Calculated properties

the titanium iridium cobalt germanide TiIrCoGe (I-4m2, no. 119) (uniaxial strain ε = +2% along [001]) was studied in HSE06, where its cell volume per atom equals 13 A^3/atom.

Within PBEsol, the tungsten iridium oxide WIr3O8 (R-3, no. 148) is found to have a cell volume per atom of 10 A^3/atom.

ordered ZrS0.5Se1.25Te0.25 (P3m1, no. 156) was studied in rVV10, where its cell volume per atom equals 26 A^3/atom.

Within r2SCAN, the strontium aluminum carbide SrAl2C2 (P-3m1, no. 164) (+1% (0001) biaxial strain) is found to have a cell volume per atom of 14 A^3/atom.

Within HSE06, B4PAsSb2 (Pmm2, no. 25) (2 GPa) is found to have a cell volume per atom of 15 A^3/atom.

Within PBEsol, Na2KPOS3 (Cm, no. 8) (1.5 GPa) (remark: doubtful: it relaxed to a cell whose proportions differ from the given one's by over 8%) is found to have a cell volume per atom of 20 A^3/atom.

the Nb-Rh compound NbRh5 (Cmmm, no. 65) (-2.4% (001) biaxial strain) was studied in r2SCAN+SOC, where its cell volume per atom equals 14 A^3/atom.

the yttrium tin nitride YSn2N3 (P-3m1, no. 164) was studied in r2SCAN, where its cell volume per atom equals 14 A^3/atom.